DFT results

Calculations on interstitial hydrogen in low-density amorphous InGaZnO4 (4.75 g/cm³) (charge +1, as a hydroxyl whose O is bonded to In at 2.23 Å, In at 2.26 Å, Zn at 2.37 Å, with the next O 2.9 Å from H) with DFT (r2SCAN) (remark: a learned potential made the glass; this method's wavenumbers just missed their lab check) yield a harmonic O-H stretch wavenumber of 3762 cm-1, a O-H bond length of 0.966 Å and a Bader charge of H of 0.57 e.
With RPBE at r²SCAN's lattice, we obtain for a pair made of a substitutional carbon impurity at the silicon site and the oxygen self-interstitial in alpha-quartz silica (charge 0, C1 symmetry, local vibrational mode: the highest of 5, in a phonon gap) (remark: its lab check passed, but had no case like this) a harmonic wavenumber of 988 cm-1.